a-Si₃N₄ terminated by F (4.3 nm⁻²) and NH (4.3 nm⁻²), surface Si atom (bonded to 4 N, and to N of the adsorbate; 1.5 Å below the adsorbate-free surface's top heavy atom) beside intact adsorbed aniline, surface coverage 0.86 nm⁻²
functional: r²SCAN on r²SCAN+rVV10 geometries
remark: one small patch, and a learned potential made the glass; the surface is metastable, as it has a lower form
Si Bader charge (ground state): 3.05 e
Bader charge of Si with the core hole (hole charge included): 2.83 e

clean hexagonal La₂O₃(0001), Si atom (in Cl4Si2; bonded to 2 Cl and Si, and to O of the surface; one of 2 alike) of reacted Si2Cl6 (split into Cl4Si2 (on La and O) and 2 × Cl (on La)), surface coverage 0.83 nm⁻²
functional: r²SCAN on r²SCAN+rVV10 geometries
remark: other products may be lower; a little less sure, as it converged slowly
Bader charge of Si with the core hole (hole charge included): 1.65 e
ΔN_Bader of the adsorbate (core-hole state minus ground state, overestimates charge transfer): 0.34

HfZrO4 [Pc], Si on Hf's site next to W on Hf's site, polar orthorhombic phase, Hf and Zr in alternate (001) planes, charge +2, atom: Si with 4 O at 1.65 to 1.69 Å, part of the defect
functional: r2SCAN
net Bader charge on Si in the ground state: 3.16 e

monoclinic ZrO₂, Si-Ge pair (Si_Zr–Ge_Zr), charge -2, atom: Si with 4 O at 1.62 to 1.69 Å, part of the defect
functional: r2SCAN
net Bader charge on Si in the ground state: 3.18 e

CH₃–Si(111) with 100% coverage of the atop sites, surface Si atom (bonded to Si, and to 3 O of the adsorbate; 2.8 Å below the adsorbate-free surface's top heavy atom) beside reacted RuO4 (split into HORu (with H from the slab, on C) and 3 × O (on Si)), surface coverage 0.87 nm⁻²
functional: r²SCAN on r²SCAN+rVV10 geometries
remark: other products may be lower
Si Bader charge (ground state): 2.12 e
Bader charge of Si with the core hole (hole charge included): 2.05 e

bare monoclinic HfO2(-111), Si atom (bonded to 4 F, and to O of the surface) of intact adsorbed SiF4, coverage 0.76 per nm²
functional: r²SCAN on r²SCAN+rVV10 geometries
remark: at best metastable, as a reacted form is lower
Si Bader charge (ground state): 3.27 e
Bader charge of Si with the core hole (hole charge included): 3.53 e
ΔN_Bader of the adsorbate (core-hole state minus ground state, overestimates charge transfer): 0.31

OH-terminated amorphous SiO₂ (4.1 OH nm⁻²), Si atom (in I2Si; bonded to 2 I, and to 2 O of the surface) of the adsorbed product of the step O-H* + O-SiI3* → (O)2SiI2* + HI (earlier: SiI4 binds at O-H and loses I as HI), surface coverage 0.69 nm⁻²
functional: r²SCAN on r²SCAN+rVV10 geometries
remark: one small patch, and a learned potential made the glass; the surface is metastable, as it has a lower form; the product may have lower forms
Si Bader charge (ground state): 2.70 e
Bader charge of Si with the core hole (hole charge included): 1.86 e
ΔN_Bader of the adsorbate (core-hole state minus ground state, overestimates charge transfer): 0.39

4H-SiC, complex formed by the C self-interstitial and vanadium incorporated on the Si sublattice, 4H polytype, charge +3, on the Si site with 4 C at 1.88 to 1.89 Å, atom: Si with 4 C at 1.83 to 2.31 Å and 1 V at 2.55 Å, 2.6 Å from the defect
functional: r2SCAN
net Bader charge on Si in the ground state: 2.53 e
shift in the QTAIM atomic charge of Si from its value in the defect-free crystal: -0.20 e